Calculated properties

DFT (r2SCAN) gives a defect pair of substitutional In and substitutional S in Si (net spin 0 μB at charge +1 and 1 μB at charge 0) (remark: this method missed its lab check) a donor level (+/0) above Ev of 0.62 eV and a donor level (+/0) below Ec of 0.15 eV.

DFT (r2SCAN) gives an O atom (bonded to 1 In, 1 Ga and 1 Zn; 3.84 Å from the defect) at interstitial H (charge +1; as a hydroxyl; nearest metals Ga at 2.2 Å, Ga at 2.4 Å, Zn at 2.5 Å, In at 3.0 Å and In at 3.0 Å) in amorphous indium gallium zinc oxide with an atomic ratio of In:Ga:Zn = 3:2:1 (remark: such values missed their lab check; a learned potential made the glass) a NQCC C_Q for ¹⁷O of 4.39 MHz and an electric field gradient asymmetry parameter of 0.34.